Calculated properties

At the HSE06 with spin–orbit coupling level, holes in MgZnSnSe4 (space group I-4) shows a peak τ-scaled power factor σS²/τ at room temperature of 8.5 ×10¹⁰ W/(m K² s), a peak τ-scaled power factor σS²/τ at 600 K of 28 ×10¹⁰ W/(m K² s) and a peak τ-scaled power factor σS²/τ at 900 K of 48 ×10¹⁰ W/(m K² s). At the DFT (r2SCAN) level, CaFe2O4-type Y2SrO4 (remark: without LO-TO splitting) shows a highest-frequency Γ mode without LO–TO splitting of 617 1/cm. At the DFT (r2SCAN) level, Sr3(BO3)P (space group P63/mmc) (at 300 K) shows a lattice thermal conductivity along the a axis of 3.0 W/(m·K), a κL,b of 3.0 W/(m·K) and a LTC along the c-axis of 2.9 W/(m·K). According to r2SCAN+rVV10, CrNbSe4S (space group P21/m) (at 300 K) has a median mean free path of heat-carrying phonons of 37 nm, a median group velocity of heat-carrying phonons of 1.9 km s⁻¹ and a median lifetime of heat-carrying phonons of 18 ps.